Task: estimate the RPBE//rev-vdW-DF2 result for the reaction HCOOH* + I* → HCOO* + HI* on the Mo(111) surface (remark: not checked against measurements).
Answer: reaction energy (each species adsorbed separately) 1.37 eV

Task: estimate the optB88-vdW//r2SCAN+rVV10 result for the reaction [CH3O3S]* + Ru(tmm)(CO)3 → [CH3O3S]Ru(tmm)(CO)2* + CO (Ru(tmm)(CO)3 = tricarbonyl(trimethylenemethane)ruthenium) at a full inhibitor layer of methanesulfonic acid (bound by MeSO3H + OH* → CH3SO3* + H2O; 0.7 per nm²) on methylated amorphous SiO$_{2}$ with 2.8 Si-CH$_{3}$/nm² and 1.4 OH/nm² (model of SiOCH) (1.45 nm² cell) (remark: not checked against measurements; one patch of a glass that a learned potential made; the slab may have a lower form).
Answer: reaction energy (from the separated reactants to the adsorbed products) 0.93 eV and reaction energy (from the separated reactants to the separated products) 1.07 eV

Task: estimate the optB88-vdW//rev-vdW-DF2 result for the reaction TiCpCl2* → TiCpCl* + Cl* on Al-terminated γ-TiAl(110) (remark: this method puts whole depositions too far uphill).
Answer: reaction energy (each species adsorbed separately) 0.22 eV

Task: estimate the r2SCAN+rVV10 result for the reaction Ru(chd)(CO)3 → Ru(CO)3* + chd* (Ru(chd)(CO)3 = tricarbonyl(1,3-cyclohexadiene)ruthenium) on bare (111) face of copper (0.88 nm² cell) (remark: not checked against measurements).
Answer: reaction energy (from the separated reactants to the adsorbed products, with the surface annealed) -1.77 eV

Q: What does r2SCAN+rVV10//rev-vdW-DF2 give for the reaction TiI4* + H* → TiI3* + HI* on Si-terminated TiSi(210) (axes b < c < a) (remark: this method puts whole depositions too far uphill)?
A: The reaction energy (each species adsorbed separately) is 0.94 eV.

Q: What does r2SCAN+rVV10//rev-vdW-DF2 give for the reaction AlHF* → AlF* + H* on Al/Ni-terminated NiAl(110) (remark: this method puts whole depositions too far uphill)?
A: The reaction energy (each species adsorbed separately) is -0.21 eV.

Task: estimate the r2SCAN+rVV10//rev-vdW-DF2 result for dissociation of adsorbed cyclo[C(CO)CHCHCHCH] into cyclo[C(C)CHCHCHCH]* and O* on Rh(211) (remark: not checked against measurements; the slab's lower magnetic state isn't used).
Answer: reaction energy (each species adsorbed separately) -0.17 eV

Q: What does rev-vdW-DF2 give for the dissociation of adsorbed CHOH into adsorbed CH and OH on the Al-terminated Al$_{3}$Ti(110) surface (remark: not checked against measurements)?
A: The reaction energy (each species adsorbed separately) is -1.91 eV.